Simulation summary

| Crystal | Symmetry | Functional | E_form [eV/atom] | measured |
|---|---|---|---|---|
| CrB-type YSi | Cmcm | PBEsol | -0.93 | formation enthalpy -135 kJ/mol (298 K) |